DFT results

crystal, space group, case, theory, remark, result
RuSeF, No. 156, -, rVV10, -, formation energy -0.8 eV per atom
CdZnSe2, P-4m2, -1% biaxial strain in the (001) plane, r2SCAN, -, (001) out-of-plane strain 1.279 %
SrPt2In2, I4/mmm, -, HSEsol, without LO-TO splitting, highest-frequency Γ mode without LO–TO splitting 168 cm^-1
ordered Ga₀.₆₂₅Al₀.₃₇₅Sb, No. 160, -, r2SCAN, -, frequency of the lowest Γ-point optical mode (negative values denote imaginary frequencies) 25.42 cm^-1; direction-averaged lattice contribution to the thermal conductivity at room temperature 31.77 W/m·K; lattice thermal conductivity κ⊥ (normal to c) at room temperature 35.47 W/m·K; lattice thermal conductivity in the c direction at room temperature 24.36 W/m·K; lattice thermal conductivity (κxx + κyy + κzz)/3 at room temperature with one isotope per element 32.46 W/m·K